First-principles data

Crystal  Case  Method  Remark  Result
bare monoclinic WO3(001)  ordered monolayer of the carboxylic acid C7HF5O2 (R-COOH → RCOO* + H*, R = pentafluorophenyl, H* on a surface anion)  optB88-vdW on rev-vdW-DF2 geometries  this kind of calculation missed its lab check; at one density or more, protons moved, so the layer isn't quite the equation's product  optimal packing density in terms of energy per molecule, comparing 1.84 and 3.69 3.69 molecules/nm²
adsorbate-free GaN(10-10)  ordered monolayer of the phosphonic acid C4H11O3P (R-PO(OH)2 → RPO3H* + H*, R = butyl, H* on a surface anion)  rev-vdW-DF2  this kind of calculation missed its lab check; at one density or more, protons moved, so the layer isn't quite the equation's product  most stable coverage by energy per molecule (among 2.43, 3.04 and 4.06) 3.04 molecules/nm²
adsorbate-free RuO2(110)  ordered monolayer of the sulfonic acid C6H6O3S (R-SO3H → RSO3* + H*, R = phenyl, H* on a surface anion)  rev-vdW-DF2  this kind of calculation missed its lab check; r2SCAN+rVV10's magnetism here may be an artefact; at one density or more, not every molecule is bonded to the surface; at one density or more, without spin, though the layer may be magnetic  most stable coverage by energy per molecule (among 2.55, 3.4 and 5.1) 2.55 molecules/nm²
Ag(111) (clean surface)  ordered monolayer of the carboxylic acid C11H5F17O2 (R-COOH → RCOO* + ½ H2, R = 1H,1H,2H,2H-perfluorodecyl)  r²SCAN+rVV10 on rev-vdW-DF2 geometries  this kind of calculation missed its lab check  most stable coverage by energy per molecule (among 2.32, 2.78 and 3.47) 3.47 molecules/nm²